First-principles data

Task: estimate the DFT (r2SCAN) result for a Ga atom (neighbours O at 1.91, 1.92, 2.11 and 2.17 Å; H at 1.54 Å; nearest metal Ga at 2.83 Å; 1.54 Å from the defect) at an O vacancy holding one H (charge -1; as H on metal; the missing O was bonded to 3 Ga; nearest metals Ga at 1.4 Å, Ga at 1.6 Å, Ga at 2.2 Å, Ga at 3.4 Å and Zn at 3.4 Å) in amorphous GaZnO_x (Ga/Zn = 2/1) (remark: such values missed their lab check; a learned potential made the glass; metals trap two of the electrons, and in HSE06 such forms are almost never as stable as charge +1; the sign means little, as η is near 1).
Answer: ⁷¹Ga quadrupolar coupling constant C_Q 39.8 MHz and quadrupole asymmetry parameter η 0.98

Task: estimate the HSE06 on r2SCAN geometries result for a Ga atom (bonded to 5 O at 1.85 to 2.04 Å) in amorphous InGaZnO4 (cooled at 3 K/ps) (defect-free, quenched sample 5) (remark: such values missed their lab check; a learned potential made the glass).
Answer: ⁷¹Ga quadrupolar coupling constant C_Q 11.1 MHz

Task: estimate the HSE06 on r2SCAN geometries result for a Ga atom (bonded to 5 O at 1.83 to 2.27 Å) in amorphous In-Ga-Zn-O (In:Ga:Zn = 3:1:1) (defect-free, quenched sample 1) (remark: such values missed their lab check; a learned potential made the glass).
Answer: ⁷¹Ga quadrupolar coupling constant C_Q 25.1 MHz

Q: What does DFT (r2SCAN) give for a Ga atom (bonded to 4 O at 1.78 to 1.92 Å) in amorphous In-Ga-Zn-O (In:Ga:Zn = 2:3:1) (defect-free, quenched sample 1) (remark: such values missed their lab check; a learned potential made the glass)?
A: The ⁷¹Ga quadrupolar coupling constant C_Q is 22.4 MHz and the quadrupole asymmetry parameter η is 0.77.

Task: estimate the DFT (r2SCAN) result for a Ga atom (with a share of the trapped electrons; neighbours O at 1.87, 1.90 and 1.91 Å; nearest metal Ga at 2.49 Å; 4.19 Å from the defect) at interstitial H (charge -1; as a hydroxyl; nearest metals Zn at 2.3 Å, Ga at 2.4 Å, Ga at 2.4 Å, In at 2.8 Å and In at 3.2 Å) in amorphous In-Ga-Zn-O (In:Ga:Zn = 1:3:2) (remark: such values missed their lab check; a learned potential made the glass; metals trap two of the electrons, and in HSE06 such forms are almost never as stable as charge +1; includes a lasting rearrangement of the glass).
Answer: ⁷¹Ga quadrupolar coupling constant C_Q -20.4 MHz and quadrupole asymmetry parameter η 0.52

Task: estimate the HSE06 on r2SCAN geometries result for a Ga atom (bonded to 4 O; to 5 O without the defect; 3.67 Å from the defect) at an O vacancy holding one H (charge +1; as H on metal; the missing O was bonded to 3 Ga; nearest metals Ga at 1.7 Å, Ga at 1.9 Å, Ga at 2.1 Å, Ga at 3.3 Å and Ga at 3.4 Å) in am-Ga2O3 (remark: such values missed their lab check; a learned potential made the glass).
Answer: ⁷¹Ga quadrupolar coupling constant C_Q 18.1 MHz

Q: What does HSE06 on r2SCAN geometries give for a Ga atom (bonded to 4 O at 1.81 to 1.87 Å) in amorphous InGaO_x (In/Ga = 1/1) (defect-free, quenched sample 1) (remark: such values missed their lab check; a learned potential made the glass)?
A: The ⁷¹Ga quadrupolar coupling constant C_Q is 12.9 MHz.

Task: estimate the DFT (r2SCAN) result for a Ga atom (bonded to 4 O; 3.28 Å from the defect) at interstitial H (charge -1; as a hydroxyl; nearest metals Ga at 2.6 Å, Zn at 2.7 Å, Ga at 3.1 Å, Ga at 3.2 Å and Ga at 3.3 Å) in amorphous GaZnO_x (Ga/Zn = 5/1) (remark: such values missed their lab check; a learned potential made the glass; metals trap two of the electrons, and in HSE06 such forms are almost never as stable as charge +1; includes a lasting rearrangement of the glass).
Answer: ⁷¹Ga quadrupolar coupling constant C_Q 25.0 MHz and quadrupole asymmetry parameter η 0.82

Task: estimate the DFT (r2SCAN) result for a Ga atom (bonded to 4 O; 3.50 Å from the defect) at interstitial H (charge -1; as a hydroxyl; nearest metals Zn at 2.4 Å, Zn at 2.5 Å, In at 2.8 Å, In at 2.9 Å and In at 2.9 Å) in amorphous In-Ga-Zn-O (In:Ga:Zn = 2:2:1) (remark: such values missed their lab check; a learned potential made the glass; metals trap two of the electrons, and in HSE06 such forms are almost never as stable as charge +1; includes a lasting rearrangement of the glass).
Answer: ⁷¹Ga quadrupolar coupling constant C_Q -14.0 MHz and quadrupole asymmetry parameter η 0.86

Task: estimate the DFT (r2SCAN) result for a Ga atom (bonded to 4 O; 3.36 Å from the defect) at interstitial H (charge -1; as H on metal; nearest metals Zn at 1.5 Å, Zn at 1.9 Å, Zn at 2.3 Å, In at 2.7 Å and Zn at 3.3 Å) in amorphous In-Ga-Zn-O (In:Ga:Zn = 2:1:2) (remark: such values missed their lab check; a learned potential made the glass; usually not the lowest form at this charge; includes a lasting rearrangement of the glass; the sign means little, as η is near 1).
Answer: ⁷¹Ga quadrupolar coupling constant C_Q -8.6 MHz and quadrupole asymmetry parameter η 0.92

Task: estimate the r2SCAN with semicore states result for a Ga atom (bonded to 4 O at 1.79 to 1.86 Å) in amorphous In-Ga-Zn-O (In:Ga:Zn = 1:1:4) (defect-free, quenched sample 4) (remark: such values missed their lab check; a learned potential made the glass).
Answer: ⁷¹Ga quadrupolar coupling constant C_Q 14.4 MHz

Task: estimate the DFT (r2SCAN) result for a Ga atom (neighbours O at 1.79, 1.83, 1.88 and 1.90 Å; nearest metal Ga at 2.91 Å; 2.97 Å from the defect) at interstitial H (charge +1; as a hydroxyl; nearest metals Ga at 2.4 Å, Ga at 2.6 Å, In at 2.6 Å, Ga at 2.8 Å and Ga at 2.9 Å) in amorphous In-Ga-Zn-O (In:Ga:Zn = 1:4:1) (remark: such values missed their lab check; a learned potential made the glass; includes a lasting rearrangement of the glass).
Answer: ⁷¹Ga quadrupolar coupling constant C_Q 21.8 MHz and quadrupole asymmetry parameter η 0.28

Task: estimate the HSE06 on r2SCAN geometries result for a Ga atom (bonded to 5 O; 3.79 Å from the defect) at an O vacancy holding one H (charge -1; as H on metal; the missing O was bonded to 2 Ga and 2 Zn; nearest metals Ga at 1.3 Å, Zn at 1.8 Å, Zn at 2.1 Å, Zn at 3.2 Å and Zn at 3.4 Å) in amorphous GaZnO_x (Ga/Zn = 1/1) (remark: such values missed their lab check; a learned potential made the glass; metals trap two of the electrons, and in HSE06 such forms are almost never as stable as charge +1).
Answer: ⁷¹Ga quadrupolar coupling constant C_Q 21.7 MHz

Task: estimate the HSE06 on r2SCAN geometries result for a Ga atom (bonded to 4 O; 3.54 Å from the defect) at an O vacancy holding one H (charge -1; as H on metal; the missing O was bonded to 1 Ga and 3 Zn; nearest metals Ga at 1.7 Å, Zn at 2.0 Å, Zn at 2.7 Å, Zn at 3.1 Å and Zn at 3.2 Å) in amorphous In-Ga-Zn-O (In:Ga:Zn = 1:3:6) (remark: such values missed their lab check; a learned potential made the glass; it may ionize in a larger cell; metals trap two of the electrons, and in HSE06 such forms are almost never as stable as charge +1).
Answer: ⁷¹Ga quadrupolar coupling constant C_Q 10.5 MHz

Task: estimate the LAK on r2SCAN geometries result for a Ga atom (bonded to 4 O at 1.81 to 1.88 Å) (the higher in coupling of 2 such) in amorphous In-Ga-Zn-O (In:Ga:Zn = 3:2:1) (defect-free, quenched sample 2) (remark: such values missed their lab check; a learned potential made the glass).
Answer: ⁷¹Ga quadrupolar coupling constant C_Q 27.9 MHz

Task: estimate the HSE06 on r2SCAN geometries result for a Ga atom (bonded to 4 O; to 5 O without the defect; 2.09 Å from the defect) at an O vacancy (charge +2; the missing O was bonded to 1 Ga and 3 Zn; nearest metals Ga at 2.1 Å, Zn at 2.2 Å, Zn at 2.4 Å, Zn at 3.1 Å and Zn at 3.1 Å) in amorphous Ga-Zn oxide (Ga:Zn = 1:2) (remark: such values missed their lab check; a learned potential made the glass).
Answer: ⁷¹Ga quadrupolar coupling constant C_Q 18.9 MHz